DFT results

According to DFT-r2SCAN, a neutral missing nickel atom in TiNiZnIn (F-43m) (32-atom cell) has a mean outward shift of the defect site's first shell of neighbours of -0.031 Å and a largest shift of a host atom of 0.056 Å.

According to DFT-HSE06, a neutral sulfur antisite on the selenium site (6-fold site) in Cu2HfSSe2 (P-1) (24-atom cell) has a mean outward shift of the defect site's first shell of neighbours of -0.066 Å and a largest shift of a host atom of 0.263 Å.